Calculations on Gd(TeO3)Br [Pnma] with r²SCAN yield an energy above hull (E_hull) of 0.0 meV/atom, an energy of cohesion of 4.89 eV/atom, a crystallographic density Dx of 5.45 g/cm^3 and an E_form (SOC) of -2.188 eV/atom. With r²SCAN, we obtain for K₈CmO₆ [#148] a magnitude of the Cm spin magnetic moment with spin-orbit coupling of 5.68 μ_B and a total spin magnetic moment with spin-orbit coupling of 5.83 μB per formula unit. Calculations on Ca₂AlTiO₅ [#9] with r²SCAN+U shifted to the HSE06 gap yield a computed absorption onset energy minus bandgap of 0.52 eV, a direct optical absorption onset E_onset at 10 μm⁻¹ of 2.64 eV, an absorption coefficient at 589 nm from direct transitions of 0.018 per μm and a η_max of an ideal 0.5 μm thick solar cell (direct transitions only) of 10.8 %. Calculations on Mg₂Pd₂Al [#71] with r²SCAN yield an optical dielectric constant (real part, 633 nm) of -7.7 and an Im(ε) at 633 nm of 6.7. With r²SCAN+rVV10, we obtain for CsNaNpCl₆ [#163] an unsigned on-site spin magnetic moment (Np, w/ SOC) of 2.72 μ_B and a total spin magnetic moment with spin-orbit coupling of 2.87 μB per formula unit. With r²SCAN, we obtain for Hf2Ge [I4/mcm] a bulk resistivity times mean free path along the axis where the product is largest of 30.5 ×10⁻¹⁶ Ω m². With r²SCAN+U+rVV10, we obtain for Mn2AuBr8 [C2/m] a total DOS at the Fermi energy calculated with SOC of 0.22 per eV per atom. Calculations on MnNi4Cu3 [P2/c] with r²SCAN yield a magnetic moment on the manganese atom of 3.64 μ_B. Calculations on GdY(PO4)2 [I-4m2] with r²SCAN shifted to the HSE06 gap yield a direct optical absorption onset E_onset at 1 μm⁻¹ of 7.90 eV, a computed absorption onset energy minus bandgap of 0.15 eV, a direct optical absorption onset E_onset at 10 μm⁻¹ of 9.35 eV, an absorption coefficient at 589 nm from direct transitions of 0.00 per μm and a η_max of an ideal 0.5 μm thick solar cell (direct transitions only) of 0.0 %. With r²SCAN, we obtain for K2(ClF4)(HF2) [P-1] a valence-band hole effective mass at an angle of 20° to a of 6.8 mₑ, a hole effective mass along [111] of 11 mₑ and a hole effective mass at 22° from the b axis of 15 mₑ. With r²SCAN, we obtain for Ti₃CoAl₂C [#227] a shear modulus μ of 109 GPa, a Young's modulus of 271 GPa, a Poisson ratio (ν) of 0.24, a crystallographic density Dx of 4.84 g/cm^3, a bulk modulus of 176 GPa and an elastic anisotropy (universal index) of 0.06. With r²SCAN+rVV10, we obtain for CuPSe₃ [#12] an elastic modulus c11 of 67.4 GPa, an elastic modulus c12 of 23.7 GPa, an elastic modulus c13 of 3.8 GPa, an elastic modulus c22 of 127 GPa, an elastic modulus c23 of 10.9 GPa and an elastic modulus c33 of 31.2 GPa. With r²SCAN, we obtain for Au₅Zn₄Ga [#123] an atomic volume of 15.9 Å³ per atom. With r²SCAN+rVV10, we obtain for TaTe₄ [#130] a DOS(EF) of 0.15 per eV per atom. With r²SCAN, we obtain for ScZr₄Zn [#123] a Vzz(Sc) of 0.58 ×10²¹ V/m², an electric field gradient asymmetry η at the scandium nucleus of 0.00, a magnitude of the Sc quadrupole coupling constant of 3.07 MHz, a maximum scandium nuclear quadrupole resonance (NQR) frequency of 0.657 MHz, a Vzz(Zn) of -1.31 ×10²¹ V/m² and an electric field gradient asymmetry η at the zinc nucleus of 0.00. Calculations on C₁₄H₁₆N₂OS [#4] with r²SCAN+rVV10 yield a computed energy band gap of 2.88 eV. Calculations on the 189Os nuclear gamma resonance (NGR) spectrum of La₇Os₄C₉ [#12] with r²SCAN yield a site-averaged isomer shift δIS referenced to a ¹⁸⁹Ir source of -1.18 mm/s. Calculations on Ca₂Pt [#225] with r²SCAN yield a B0 of 47 GPa. Calculations on BaAu2Ga5 [C2/m] with r²SCAN yield a ⟨V_Bader⟩(Ba) of 25.8 Å3, a ⟨V_Bader⟩(Au) of 25.5 Å3 and a ⟨V_Bader⟩(Ga) of 18.0 Å3. With HSE, we obtain for Rb₃AuPb₄ [#59] a computed energy band gap of 0.67 eV. Calculations on MgIr₂Sn₂ [#59] with HSE yield a computed energy band gap of 0.00 eV. Calculations on CrRh5Zn2 [I4/mmm] with r²SCAN yield a per-atom electron population of the occupied Cr(3d) states of 4.9, a normalized first moment of the occupied Cr 3d projected density of states about EF of -2.32 eV, a per-atom electron population of the occupied Rh(4d) states of 8.4, a normalized first moment of the occupied Rh 4d projected density of states about EF of -2.79 eV, a per-atom electron population of the occupied Zn(3d) states of 10 and a normalized first moment of the occupied Zn 3d projected density of states about EF of -7.20 eV. With r²SCAN, we obtain for Li4PN3 [Cc] a hole mass along the b-axis of 1.7 mₑ and a valence-band hole effective mass at an angle of 2° to a of 5.4 mₑ. With r²SCAN, we obtain for RbK₂GdNb₂O₈ [#164] an in-plane (ab) electron effective mass of 0.90 mₑ and an electron m* (∥ c) of 2.1 mₑ. With r²SCAN+rVV10, we obtain for ordered Cs₀.₄Rb₀.₆Cl [#12] an atomic volume of 37.9 Å³ per atom. Calculations on Ta₃Nb₂W₃ [#71] with r²SCAN yield a lightness (L*) of 79, an a* (CIELAB colour) of 1, a b* of 2 and a CIELAB chroma C* of 2. With r²SCAN, we obtain for La₃Pt₂Cu₂Si₄ [#71] (remark: metallic, and in good metals electrons carry most of the heat) a bulk modulus divided by modulus of rigidity of 2.11, a longitudinal sound velocity of 4.64 km/s, a vt of 2.50 km/s, a Debye-averaged speed of sound of 2.79 km/s, a ΘD of 307 K and an amorphous limit of the lattice thermal conductivity of 0.73 W/mK. Calculations on C26H28Cl2CuN4Se4 [P-1] with r²SCAN+rVV10 shifted to the HSE06 gap yield a 589 nm refractive index along an indicatrix axis inclined at 18° to b of 1.76, a n(589 nm) at 47° from the a axis of 1.88 and a n(589 nm) at 31° from c of 1.96. With r²SCAN, we obtain for Ru₄Pt₃ [#139] (remark: metallic, and in good metals electrons carry most of the heat) a bulk modulus divided by modulus of rigidity of 1.90, a longitudinal sound velocity of 5.59 km/s, a vt of 3.11 km/s, a Debye-averaged speed of sound of 3.46 km/s, a ΘD of 425 K and an amorphous limit of the lattice thermal conductivity of 1.1 W/mK. Calculations on SrMg₃TiN₄ [#88] with r²SCAN yield a per-atom electron population of the occupied Ti(3d) states of 2.3, a centroid of the occupied Ti 3d PDOS (E_VBM = 0) of -2.08 eV, a per-atom electron population of the occupied N(2p) states of 4.7 and a centroid of the occupied N 2p PDOS (E_VBM = 0) of -1.64 eV. With r²SCAN, we obtain for La₄PdZn [#216] an interband contribution to ε2 at 3 eV of 7.9 and an interband contribution to ε2 at 5 eV of 6.3. Calculations on CsSn₃Br₇ [#12] with r²SCAN+rVV10 yield a computed energy band gap of 2.10 eV.